First-principles data

At the LDA level, the Au_{Rh} defect (site 2 of 2) in HfNbRh₆ (P6̄m2, No. 187) (1 in every 18 substituted) shows a near-Fermi-level density of states (DOS, window half-width ≈ 0.4 eV) of 0.829 states/eV per atom.